Computed values

TiCuPt (P6$_3$/mmc) / PBEsol / electronic density of states near the Fermi level (within about 0.2 eV) 0.738 states/eV per atom / Drude ħω_p (rms average over x, y and z) 4.883 eV / Drude plasma frequency for light polarized in the basal plane 4.029 eV / c-axis unscreened plasma energy 6.249 eV / ρ × λ (directional average) 9.688 10⁻¹⁶ Ω m² / ρλ perpendicular to the c-axis 13.16 10⁻¹⁶ Ω m²
2H-NbSe2 (P63/mmc), +4.5% shear strain between [1-100] and [0001] / SCAN+rVV10 / electronic density of states near the Fermi level (within about 0.2 eV) 0.912 states/eV per atom / E$_{strained}$ − E$_{unstrained}$ 0.970 meV atom⁻¹ / shear stress 0.242 GPa
TiRh3 (Pm-3m) / AM05 / electronic density of states near the Fermi level (within about 0.2 eV) 0.931 states/eV per atom / mean carrier speed at the Fermi energy 4.036 10⁵ m/s
MgSn$_2$Te$_3$ (P$\bar{3}$m1) / TM / electronic density of states near the Fermi level (within about 0.2 eV) 0.023 states/eV per atom
ScSbSe (P4/nmm), +4.5% uniaxial strain along [001] / HISS+SOC / electronic density of states near the Fermi level (within about 0.2 eV) 0.343 states/eV per atom / uniaxial stress σ (positive in tension) 4.196 GPa
BaPtSb (P$\bar{6}$m2) / rSCAN / electronic density of states near the Fermi level (within about 0.2 eV) 0.643 states/eV per atom / mean carrier speed at the Fermi energy 4.688 10⁵ m/s
MgLaSn2 (P4/mmm) / LDA / electronic density of states near the Fermi level (within about 0.2 eV) 0.589 states/eV per atom
Cu$_2$Zn$_3$O$_5$ (R3m) / r2SCAN / electronic density of states near the Fermi level (within about 0.2 eV) 0.539 states/eV per atom
Ta4Al (I4/m) / HISS / electronic density of states near the Fermi level (within about 0.2 eV) 0.349 states/eV per atom
TiAl$_3$ (titanium trialuminide) (Pm$\bar{3}$m), with the lattice vectors of TiRu$_3$ / PBEsol / electronic density of states near the Fermi level (within about 0.2 eV) 0.531 states/eV per atom / mean carrier speed at the Fermi energy 5.519 10⁵ m/s
L1₂-ordered Pt$_3$Ag, uniaxial [001] strain of +0.8% / LDA (remark: doubtful) / electronic density of states near the Fermi level (within about 0.2 eV) 0.887 states/eV per atom
ZrReSeTe$_3$ (P3m1) / r²SCAN+SOC / electronic density of states near the Fermi level (within about 0.2 eV) 0.576 states/eV per atom